Calculated properties

formula  space group  functional  result
tetragonal Ga1 Rh1 Ru1 Ta1  I-4m2  r2SCAN  absolute value of the nuclear quadrupole coupling constant of ruthenium 29.3 MHz; maximum ruthenium nuclear quadrupole resonance (NQR) frequency 8.80 MHz; Vzz(Rh) 2.12 ×10²¹ V/m²; EFG asymmetry parameter η at the Rh site 0.00; Vzz(Ga) 0.89 ×10²¹ V/m²; EFG asymmetry parameter η at the Ga site 0.00
rhombohedral Al1 Cu2 Pt1 Sc4  R-3m  r2SCAN  absolute value of the nuclear quadrupole coupling constant of aluminum 2.90 MHz; maximum aluminum nuclear quadrupole resonance (NQR) frequency 0.870 MHz
monoclinic K2 Na2 Nb2 O13 Sm4  C2/c  r2SCAN  absolute value of the nuclear quadrupole coupling constant of sodium 1.73 MHz; maximum sodium nuclear quadrupole resonance (NQR) frequency 0.866 MHz; Vzz(Nb) 9.00 ×10²¹ V/m²; EFG asymmetry parameter η at the Nb site 0.86; absolute value of the nuclear quadrupole coupling constant of niobium 69.7 MHz; maximum niobium nuclear quadrupole resonance (NQR) frequency 10.9 MHz
triclinic C18H28CoN14O2S2  P-1  r2SCAN+rVV10  absolute value of the nuclear quadrupole coupling constant of oxygen 8.81 MHz; maximum oxygen nuclear quadrupole resonance (NQR) frequency 2.39 MHz; Vzz(S) 20.7 ×10²¹ V/m²; EFG asymmetry parameter η at the S site 0.03; absolute value of the nuclear quadrupole coupling constant of sulfur 34.8 MHz; maximum sulfur nuclear quadrupole resonance (NQR) frequency 17.4 MHz